Computed values

DFT-r2SCAN run on Föppl-structure Li2O2 finished: volumetric mass density = 2.39 g/cm³, energy relative to competing phases = -34 meV/atom, cohesive energy = 3.74 eV atom⁻¹; vs lab value: density = 2.26 g/cm³
r2SCAN+D3 run on Ba3C [P63/mcm] finished: volumetric mass density = 3.76 g/cm³, energy relative to competing phases = 333 meV/atom, DOS at the Fermi level = 0.54 per eV per atom
DFT-r2SCAN run on Nd3Ni2TaO9 [P21/c] finished: volumetric mass density = 7.93 g/cm³, energy relative to competing phases = 1 meV/atom
DFT-r2SCAN run on Cs2SiO2F2 [Pnma] finished: volumetric mass density = 4.05 g/cm³, energy relative to competing phases = 94 meV/atom, cohesive energy = 4.78 eV atom⁻¹